Simulation summary

HfO2 in the tetragonal P42/nmc structure with Sc replacing 6.25% of the cations, charge-balanced by vacancies on 1.56% of the O sites, polar-phase (001) in-plane lattice, ε_∥ = -2%, this phase in its lowest-energy epitaxial orientation, single quasirandom Hf30Sc2O63 supercell by PBEsol (remark: not checked against measurements) => mean optical permittivity 5.19
bare Ru(0001), reaction iPrOH → C3H7O* + H* (by C-H scission; iPrOH = isopropanol), 1.01 nm² cell by r2SCAN+rVV10 => C-H distance at the transition state (a bond that the reaction breaks) 1.53 Å, lower bound on the transition state's imaginary frequency 998 cm-1
dehydrated a-SiO2 (strained, exposed Si sites, 1.4 free OH nm⁻²), C atom (bonded to 3 H and N; one of 2 alike) of intact adsorbed 1,3-dimethylimidazol-2-ylidene, θ = 0.69 nm⁻² by r2SCAN on r2SCAN+rVV10 geometries (remark: one small patch, and a learned potential made the glass; the surface is metastable, as it has a lower form) => Bader charge of C (ground state) 0.38 e, Bader charge of C (with the core hole, counting its charge) -0.72 e, adsorbate's gain of Bader electrons with the core hole (which overstates the charge transfer) 0.09, range of the initial-state C 1s shifts over the like atoms (highest less lowest) 0.09 eV
heavily gallium-doped germanium (Fd-3m, 3.12% of sites substituted, 1.4×10²¹ cm⁻³), periodically doped with neutral impurities, r2SCAN cell parameters from before doping, excluding SOC, CB edge read at the L point by r2SCAN (remark: the same calculation in HSE06 missed its lab check) => rise of the absorption edge 0.883 eV, optical effective mass of the holes 0.314 m_e, unscreened plasma energy 2.45 eV
lithium–sodium neutral-atom pair in isolation, lowest state found, referenced to the free atoms by scalar-relativistic CCSD(T) (remark: not checked against measurements) => interaction energy (1.2 Å apart) 5.412 eV, interaction energy (1.3 Å apart) 3.877 eV, interaction energy (1.4 Å apart) 2.835 eV, interaction energy (1.5 Å apart) 2.079 eV, interaction energy (1.6 Å apart) 1.496 eV, interaction energy (1.8 Å apart) 0.632 eV
initially bare Mo(110), after adsorbing 7.2 Cl per nm², removal of one surface atom as Mo(g), 0.84 nm² cell by r2SCAN+rVV10 (remark: not checked against measurements; an upper bound) => removal energy (at the easiest site found, with any ligands taken from the surface) 6.86 eV
gas-phase dissociative electron attachment e⁻ + MoCp(OH)2 → MoCp(OH) + OH⁻ by PBE0-D3(BJ)//ωB97X-D3(BJ) (remark: not checked against measurements; a ground state's spin is unsure) => thermochemical threshold energy at 0 K 1.99 eV
rocksalt MgO, Na-vacancy pair (Na_Mg–V_O), lowest-energy configuration for each charge state by HSE06 (remark: the supercell may bias an open shell's anisotropy; not checked against measurements) => lowest principal value of the elastic dipole (positive if it expands the crystal) (charge 0) 4.0 eV, middle principal value of the elastic dipole (positive if it expands the crystal) (charge 0) 7.6 eV, highest principal value of the elastic dipole (positive if it expands the crystal) (charge 0) 7.6 eV
fragmentation pathway [WHF4]⁺ → WHF3 + [F]⁺ (gas phase) by ωB97M-V//ωB97X-D3(BJ) (remark: not checked against measurements) => dissociation energy at 0 K 13.26 eV
the gas-phase ion-pair formation e⁻ + AsOI → AsO⁺ + I⁻ + e⁻ by B2GP-PLYP-D3(BJ)//ωB97X-D3(BJ) (remark: not checked against measurements) => thermochemical threshold energy at 0 K 7.52 eV
the reaction AlH2* → AlH* + H* on W(110) by harmonic transition-state theory on RPBE//rev-vdW-DF2 => log10 of the forward rate constant in s⁻¹ (200 °C) 12.5, log10 of the forward rate constant in s⁻¹ (300 °C) 12.6, log10 of the forward rate constant in s⁻¹ (400 °C) 12.7, log10 of the backward rate constant in s⁻¹ (300 °C, per site at unit coverages) 12.2
AbA-BcB-CbC-BaB-stacked 4-layer MoS2, site order: bottom to top, uppercase = anion by HSE06 on r2SCAN+rVV10 geometries (remark: not checked against measurements) => share of the conduction band minimum on layer 1 from the bottom 100 %, share of the conduction band minimum on layer 2 from the bottom 0.00 %, share of the conduction band minimum on layer 3 from the bottom 0.00 %, share of the conduction band minimum on layer 4 from the bottom 0.00 %
N DB with two Si back bonds and one Ga back bond near the Si3N4/GaN interfaces on the polar faces, 1.5 Å into the amorphous Si3N4 from interface 1, the Ga face, (0001), of GaN against Si3N4, total charge 0, reaction: N-H → bare N + H on a nearby anion by RPBE + transition-state theory with a kT/h prefactor (remark: one path at one site in one model; not checked against measurements) => log10 of the zero-point-corrected forward rate per second (at 125 °C) 10.8, log10 of the zero-point-corrected forward rate per second (at 400 °C) 11.9
Si-N bond scission by aqueous HF in Si(NH2)3-NHSiF3 (a model cluster for Si3N4), 3 additional explicit waters, etchant concentration 1 mol/L, associative mechanism, alternative to the lowest-energy path located by ωB97M-V/SMD//B3LYP-D4 (remark: this method missed its lab check; ωB97M-V's Si-N barriers are far below those from measured etch rates) => Gibbs energy barrier at 25 °C (largest rise from the reactants or any minimum reached first) 89.9 kJ/mol
α-Al2O3 (space group R-3c), F on O's site next to Mg on Al's site, in its lowest form at each charge by HSE06 (remark: the supercell may bias an open shell's anisotropy; not checked against measurements) => lowest principal value of the elastic dipole (positive if it expands the crystal) (charge +1, Fermi level at the valence band top) 5.3 eV, middle principal value of the elastic dipole (positive if it expands the crystal) (charge +1, Fermi level at the valence band top) 9.4 eV, highest principal value of the elastic dipole (positive if it expands the crystal) (charge +1, Fermi level at the valence band top) 13.8 eV
fluorinated monoclinic HfO2(-111), with 18.3 F per nm², Si atom (bonded to 2 N and 2 C) of intact adsorbed SiMe2(NMe2)2, coverage 0.76 per nm² by r2SCAN ΔSCF on r2SCAN+rVV10 geometries (remark: its lab check passed, but had no case like this; the surface is metastable, as it has a lower form; a bond of the surface opens) => core-level Si 2p3/2 binding energy (from the vacuum level of the adsorbate-free surface, calibrated to one measured line) 108.93 eV
production of OH⁻ plus Re(OH) by dissociative attachment of a free electron to vapor-phase Re(OH)2 by r2SCAN-D4//ωB97X-D3(BJ) (remark: not checked against measurements; a ground state's spin is unsure) => thermochemical threshold energy at 0 K 3.03 eV
β-Si3N4(0001) (F: 6.0 nm⁻², NH: 6.0 nm⁻²) plus 1.3 adsorbed HF per nm², removal of one surface atom as NH3(g), 1.50 nm² supercell by r2SCAN+rVV10 (remark: not checked against measurements; a rebuilt layer, which a real surface needn't reach; an upper bound) => removal energy (at the easiest site found, with any ligands taken from the surface) 1.06 eV
zinc-blende AlAs (space group F-43m), Co on Al's site, in its lowest form at each charge by HSE06 (remark: not checked against measurements) => lowest principal value of the elastic dipole (positive if it expands the crystal) (charge 0) -4.9 eV, middle principal value of the elastic dipole (positive if it expands the crystal) (charge 0) 1.4 eV, highest principal value of the elastic dipole (positive if it expands the crystal) (charge 0) 1.4 eV
a shorted capacitor of tetragonal (P4mm) PbTiO3 (001) between Pt(001) electrodes, 13 cation planes thick, ending in PbO, fcc Pt strained to fit the film, abrupt single-domain model by LDA on r2SCAN+rVV10 geometries (remark: the same calculation in HSE06 missed its lab check) => electron barrier (interface that the polarization points away from) 1.01 eV, electron barrier (interface that the polarization points toward) 0.67 eV, hole barrier (interface that the polarization points away from) 0.62 eV, hole barrier (interface that the polarization points toward) 0.97 eV
ZrO2 in the tetragonal P42/nmc structure with Y replacing 6.25% of the cations, charge-balanced by vacancies on 1.56% of the O sites, polar-phase (001) in-plane lattice, ε_∥ = -3%, this phase in its lowest-energy epitaxial orientation, single quasirandom Zr30Y2O63 supercell by r2SCAN+rVV10 => volume per cation site 32.97 Å³, mean in-plane stress (positive if tensile) -8.7 GPa
A15 Mo3Ge (space group Pm-3n, no. 223), Fuchs–Sondheimer p = 0, no grain-boundary scattering, averaged over orientations by r2SCAN + SOC + a Boltzmann size-effect model (remark: not checked against measurements; its bulk resistivity comes from a calculation that missed its lab check) => thin-film resistivity at 295 K (5 nm thick) 24.5 μΩ cm, thin-film resistivity at 295 K (10 nm thick) 19.9 μΩ cm, thin-film resistivity at 295 K (20 nm thick) 17.6 μΩ cm, thin-film resistivity at 295 K (50 nm thick) 16.3 μΩ cm
hydroxylated monoclinic ZrO2(-111), with 4.5 bridging OH per nm², (1-ethyl-1,4-cyclohexadiene)(ethylbenzene)ruthenium adsorbed, 1.33 nm² cell, gas at 10 Pa by transition-state theory on ωB97M-V//r2SCAN+rVV10 (remark: not checked against measurements) => log10 of the equilibrium fractional coverage by the intact molecule, ignoring reactions (250 °C) -3.3
orthorhombic Pca2_1 HfO2 doped with Si on 6.25% of the cation sites, with uncompensated vacancies on 1.56% of the O sites, zero stress, one Hf30Si2O63 special quasirandom structure (SQS) by r2SCAN+rVV10 (remark: not checked against measurements) => mean static permittivity (at fixed strain) 22.5, mean optical permittivity 4.82, static permittivity along the long axis a (at fixed strain) 18.6, static permittivity along b (at fixed strain) 24.9, static permittivity along the polar axis c (at fixed strain) 24.0
single copper adatom at a close-packed step of Ir(100) by transition-state theory on RPBE with r2SCAN+rVV10's prefactor (remark: the same calculation in r2SCAN+rVV10 missed its lab check on barriers) => rate per path of hopping along the step's foot (25 °C) 19000 s⁻¹, rate per path of hopping along the step's foot (100 °C) 960000 s⁻¹, rate per path of hopping along the step's foot (250 °C) 8.6e+07 s⁻¹, rate per path of hopping along the step's foot (400 °C) 1e+09 s⁻¹
BBrI → BBr + I (gas phase) by CCSD(T)//ωB97X-D3(BJ) (remark: not checked against measurements) => bond dissociation energy at 0 K 1.81 eV
rutile RuO2 by optB88-vdW (remark: open d shells are described poorly without a U) => change in relaxed volume from rev-vdW-DF2's 1.0 %
interstitial O in amorphous In-Zn-O with an In/Zn atomic ratio of 1/2, at a site where it rests at charge 0 as a peroxide ion, with O bonded to Zn at 2.00 Å, Zn at 2.07 Å, In at 2.24 Å, and O bonded to In at 2.19 Å, In at 2.51 Å by r2SCAN (remark: a learned potential made the glass; not checked against measurements, and a related check on crystals missed; one site in one model) => transition level above valence band (0/-2) 0.47 eV
amorphous InGaZnO4 (quenching rate = 3 K/ps) with one O atom replaced by F, host O site with Ga/Zn/In/In neighbours originally at 1.85/1.96/2.16/2.38 Å by r2SCAN (remark: a learned potential made the glass; not checked against measurements; one site in one model) => reaction energy of filling the O vacancy (negative if favourable) (from ½F2, charge 0 when empty and +1 when filled, Fermi level at the conduction band minimum) -4.08 eV, reaction energy of filling the O vacancy (negative if favourable) (from ½F2, charge +2 when empty and +1 when filled, Fermi level at the conduction band minimum) -5.33 eV
I loss from GaBr2I⁺ to give GaBr2⁺ in the gas phase by ωB97M-V//ωB97X-D3(BJ) (remark: not checked against measurements) => dissociation energy at 0 K 0.77 eV
clean RuAl(110) slab, C atom (bonded to 3 H and C, and to Ru of the surface) of intact adsorbed acetylacetone (enol), θ = 1.00 nm⁻² by PBEsol ΔSCF on r2SCAN+rVV10 geometries (remark: its lab check passed, but had no case like this) => core-level C 1s binding energy (from the Fermi level, calibrated to one measured line) 285.03 eV
the reaction Ta(CH3CH(CH2)CH3)Cl4* → TaCl4* + CH3CH(CH2)CH3* on Al-terminated Al3Ta(110) by r2SCAN+rVV10//rev-vdW-DF2 (remark: the same calculation in rev-vdW-DF2 missed its lab check) => activation barrier from the adsorbed reactant 0.73 eV